{"compound": "Mg2NiZn", "space_group": "Imm2, #44", "method": "r2SCAN", "mean interband ε2 from 800 to 2500 nm": 25}
{"compound": "ScMgPdAu", "space_group": "F-43m, #216", "method": "r2SCAN", "nearest neighbours (Mg–Pd) [Å]": 2.84, "nearest neighbours (Sc–Au) [Å]": 2.84}